DFT results

* KMnCl3·2H2O (space group P-1): r2SCAN+U ⟨q_Bader⟩(K) 0.88 e, ⟨q_Bader⟩(Mn) 1.51 e, ⟨q_Bader⟩(O) -1.26 e, ⟨q_Bader⟩(H) 0.62 e, ⟨q_Bader⟩(Cl) -0.78 e